{"formula": "Cs4CuO4", "sg": "P-43m", "xc": "r2SCAN", "total magnetic moment per atom [μB per atom]": 0.00}
{"formula": "GdPdPt2", "sg": "P4/mmm", "xc": "r2SCAN", "total magnetic moment per atom [μB per atom]": 0.00}
{"formula": "orthorhombic cobalt hexafluorozirconate", "sg": "Pmmm", "xc": "r2SCAN+U", "total magnetic moment per atom [μB per atom]": 0.00}
{"formula": "tetragonal Ho5Pd2Bi", "sg": "I4/mcm", "xc": "r2SCAN", "remark": "4f moments left out", "total magnetic moment per atom [μB per atom]": 0.00}
{"formula": "monoclinic Cs7Rb2Te10", "sg": "P2/m", "xc": "r2SCAN+rVV10", "total magnetic moment per atom [μB per atom]": 0.00}
{"formula": "Cs2SrCaBi2", "sg": "P21/m", "xc": "r2SCAN+rVV10", "total magnetic moment per atom [μB per atom]": 0.00}
{"formula": "(C6H8O2)(Cl2)", "sg": "P-1", "xc": "r2SCAN+D4", "total magnetic moment per atom [μB per atom]": 0.00}
{"formula": "trigonal (PSCl3)(SCl3)(PCl6)", "sg": "P3", "xc": "r2SCAN+D4", "total magnetic moment per atom [μB per atom]": 0.00}
{"formula": "monoclinic Sc3MnSi3", "sg": "C2/m", "xc": "PBE", "total magnetic moment per atom [μB per atom]": 0.00}
{"formula": "hexagonal Ca2MgCu3", "sg": "P63/mmc", "xc": "PBEsol", "total magnetic moment per atom [μB per atom]": 0.00}
{"formula": "hexagonal LaMgRh", "sg": "P-62m", "xc": "PBE", "total magnetic moment per atom [μB per atom]": 0.00}
{"formula": "tavorite-type Li2V(PO4)F", "xc": "r2SCAN+U", "total magnetic moment per atom [μB per atom]": 0.00}
{"formula": "tongbaite (chrome carbide)", "xc": "PBE", "total magnetic moment per atom [μB per atom]": 0.00}
{"formula": "cubic CoScTe", "sg": "F-43m", "xc": "r2SCAN+rVV10", "total magnetic moment per atom [μB per atom]": 0.00}
{"formula": "monoclinic zirconium oxide", "sg": "C2/c", "xc": "PBE", "total magnetic moment per atom [μB per atom]": 0.00}
{"formula": "ZrMn6Sn4As2", "sg": "P6/mmm", "xc": "r2SCAN", "total magnetic moment per atom [μB per atom]": 0.00}
{"formula": "Ni3S2", "sg": "Ia-3d", "xc": "r2SCAN", "remark": "the magnetic order is undecided", "total magnetic moment per atom [μB per atom]": 0.00}
{"formula": "trigonal Tl2Cd3Se4", "sg": "P-3m1", "xc": "r2SCAN+rVV10", "total magnetic moment per atom [μB per atom]": 0.00}
{"formula": "BiCdO2I", "sg": "Amm2", "xc": "r2SCAN+rVV10", "total magnetic moment per atom [μB per atom]": 0.00}
{"formula": "La9Ni2As6Te2", "sg": "R-3m", "xc": "r2SCAN", "total magnetic moment per atom [μB per atom]": 0.00}
{"formula": "trigonal CaLaAu2Ge2", "sg": "P-3m1", "xc": "r2SCAN", "total magnetic moment per atom [μB per atom]": 0.00}
{"formula": "monoclinic NaFeTcCl6", "sg": "C2", "xc": "r2SCAN+U", "remark": "the magnetic order is undecided", "total magnetic moment per atom [μB per atom]": 0.22}
{"formula": "orthorhombic vanadium diiodide", "sg": "Pbcn", "xc": "r2SCAN", "total magnetic moment per atom [μB per atom]": 1.00}
{"formula": "orthorhombic NbIrSi", "sg": "Pnma", "xc": "r2SCAN", "total magnetic moment per atom [μB per atom]": 0.00}